First-principles data

Pt5S4Se3Te3 (space group P3m1, trigonal) was studied in r2SCAN+D3(BJ)-ATM (remark: doubtful: the average over energy may be far from the value at the Fermi level itself, and can even change the other way), where its density of states within about 0.4 eV of the Fermi level equals 0.223 states/eV per atom.
W replacing Mo (site 2 of 2) in ZrMo3S8 (space group P-6m2, hexagonal) (1 out of 9) was studied in HSE06+D3(BJ), where its density of states within about 0.4 eV of the Fermi level equals 0.106 states/eV per atom.